At the r2SCAN level, CaPdAlSi<sub>2</sub> in I-4m2 shows a volume of 18 Å^3/atom.